{"compound": "monoclinic RbHoP2O7", "space_group": "P2_1/c", "system": "(100) face", "method": "r2SCAN+rVV10", "γ_surf [J/m2]": 0.8}
{"compound": "LaPt2Si2", "space_group": "P4/nmm", "system": "(112) surface", "method": "r2SCAN meta-GGA", "γ_surf [J/m2]": 1.3}